kyawthuite (BiSbO4)
functional: DD-r2SCANH with spin-orbit coupling
computed electronic band gap: 4.83 eV